DFT results

According to HSEsol, a (1 0 0) slab of Nb2 Ti1 in I4/mmm, no. 139 (11.4-Å-thick slab) (remark: doubtful: it includes the strain energy of another functional's geometry) has a surface energy γ of 2.2 J m⁻².

According to r2SCAN+rVV10, a (0 1 0) slab of Co1 P1 Sc1 in Pnma, no. 62 (7.4-Å-thick slab) has a surface energy γ of 2.4 J m⁻².

According to r²SCAN, the (10-10) surface of Ru2Ir in P-3m1 (9.4 Å film) has a surface energy γ of 3.1 J m⁻².

At the GGA-PBEsol level, a (11$\bar{2}$0) slab of Co1 Fe5 in P$\bar{3}$m1, no. 164 (5.9-Å-thick slab) shows a surface energy γ of 2.9 J m⁻².

At the r²SCAN level, the (100) surface of ScIrGa in Pnma (12.6 Å film) shows a surface energy γ of 1.6 J m⁻².

At the vdW-DF3-opt2 level, the (001) surface of WPd12 in Im-3 (11.0 Å film) (remark: doubtful: it includes the strain energy of another functional's geometry) shows a surface energy γ of 2.0 J m⁻².

According to PET-OMAD-S (machine-learned potential), a (1 0 1) slab of Au4 Ca5 In1 in P4/mmm, no. 123 (10.5-Å-thick slab) has a surface energy γ of 0.9 J m⁻².

According to WC, the (11-20) surface of Zn5SSe3Te in R3m (8.0 Å film) (remark: doubtful: it includes the strain energy of another functional's geometry) has a surface energy γ of 0.3 J m⁻².